compound & symmetry & functional & remark & ΔH$_{mix}$ relative to Pt$_2$Mg$_3$ (P$\bar{3}$m1) and Pt$_2$Ga$_3$ (P$\bar{3}$m1) [meV atom⁻¹] \\
\hline
Pt$_4$Mg$_5$Ga & C2/m & SG4 & doubtful: it includes the strain energy of another functional's geometry & -16.22 \\